Simulation summary

DFT-HSE06 run on Sc3Zr (P-6m2), (11-20) slab, 4.9 Å slab finished: calculated band gap Eg = 0.00 eV
GFN1-xTB (tight binding) run on niobium(II) sulfide (P-3m1), substitutional Pd on the Nb site (PdNb), 1 out of 18 finished: near-Fermi-level density of states (DOS, window half-width ≈ 0.4 eV) = 1.536 states/eV per atom